Si11C (space group Pmm2), Sn substituting for Si (site 5 of 7), 1 in 44
functional: r2SCAN+SOC
remark: doubtful: it includes the strain energy of another functional's geometry
substitutional energy: 0.92 eV

TlHfS2F (space group P21/m), (010) surface, 12.7 Å thick
functional: TM
electron affinity: 4.20 eV

Ca2MoO5 (space group C2), Na replacing Ca, 1 of 8 replaced
functional: GGA-PBEsol
remark: doubtful
theoretical largest gap near E_F: 2.284 eV

NbPt2Pd6 (space group C2/m)
functional: GGA-PBEsol
ΔH_f: -0.33 eV/atom

CsLi2H6N3 (space group Cmcm), Ge replacing N (5-fold site), 1 of 12 replaced
functional: GGA-PBEsol
remark: doubtful: two programs disagree under PBEsol
largest single-site spin moment (m_max): 0.307 μ_B

β-cristobalite SiO2 (space group I-42d), vanadium replacing Si, 1 of 16 replaced
functional: r2SCAN+D3(BJ)-ATM
theoretical occupied-unoccupied gap: 0.928 eV

BaSrMgS2I2 (space group I4mm)
functional: PBEsol+D3
polycrystalline shear wave velocity: 2.188 km/s
Debye temperature derived from elastic moduli: 236.4 K

Zr5Al (space group P-62m)
functional: rMS-RPBEl
ΔH_f: -0.14 eV/atom

Fe (space group P6/mmm), (11-20) surface, 7.6 Å film
functional: GGA-PBEsol
remark: doubtful
surface energy σ: 2.60 J/m2
experiment: Fe (Im-3m): mean surface energy = 1.95 J/m² (in ultra high vacuum or helium)

ScIn3Al4N8 (space group C2)
functional: HSE06
cell length a: 6.632 Å
cell length b: 9.132 Å
c: 6.632 Å

Au2Ag7 (space group P-62m), (10-10) surface, 20.6 Å thick
functional: HSE06
remark: doubtful
work function: 4.43 eV

Ti3Ta3Si4 (space group C2), Ga replacing Si (site 3 of 3), 1 of 12 replaced
functional: GGA-PBEsol
N(E) within ~0.4 eV of E_F: 0.397 states/eV per atom

RbCsAu4P2 (space group F222)
functional: GGA-PBEsol
median optical excitation energy: 2.313 eV

Fe2Ga8AlIn (space group I4/m)
functional: PET-OMat-S (machine-learned potential)
K_0: 77 GPa

La4Ag6CuNi (space group Fmm2)
functional: BLYP
theoretical band-gap energy: 0.00 eV

Sc4PAsBi2 (space group P2/m)
functional: HSE06
N(E) within ~0.4 eV of E_F: 0.198 states/eV per atom

Li2ZnSiS2Te2 (space group C2)
functional: GGA-PBEsol
total (electronic + ionic) dielectric constant: 9.3

Ga3Al2As4Sb (space group Cm)
functional: HSE06
theoretical band-gap energy: 1.50 eV

Ba6Mg6As5PH6 (space group P31m)
functional: r²SCAN
volume per atom: 22.3 Å³ per atom

tetragonal WO3 (space group P4/ncc)
functional: r²SCAN
theoretical largest gap near E_F: 1.590 eV
theoretical occupied-unoccupied gap: 1.590 eV
experiment: WO3 (P21/c): band gap = 2.8 eV (approximate)

SrCaMnO4 (space group I4mm), neutral Mn-on-Sr antisite defect, supercell size: 28 atoms
functional: r2SCAN+rVV10
total spin moment m_s of the cell: 5 μ_B
largest single-site spin moment (m_max): 4.238 μ_B

Co3Pd (space group I4/mmm), (100) surface, 5.4 Å thick
functional: GGA-PBEsol
surface energy σ: 2.63 J/m2

NbW3Si8 (space group P4/mmm)
functional: r²SCAN
cell length a: 3.222 Å
c: 15.82 Å

La2AsSe (space group I41/amd)
functional: HSE06
theoretical band-gap energy: 0.00 eV